Simulation summary

| crystal | symmetry | method | net magnetic moment μ [μ_B/atom] |
|---|---|---|---|
| In2ThBr6 | C2/c | r2SCAN+rVV10 | 0.00 |